formula  system  method  remark  ¹⁷O NMR quadrupolar coupling parameter C_Q [MHz]
InGaZnO4 in a low-density amorphous state at 5.53 g/cm³  O atom (bonded to 2 In, 1 Ga and 1 Zn; 3.10 Å from the defect) at an O vacancy (charge +2; the missing O was bonded to 1 In, 1 Ga and 1 Zn; nearest metals Zn at 2.4 Å, In at 2.5 Å, Ga at 2.7 Å, Zn at 3.0 Å and In at 3.2 Å)  LAK on r2SCAN geometries  such values missed their lab check; a learned potential made the glass  -2.85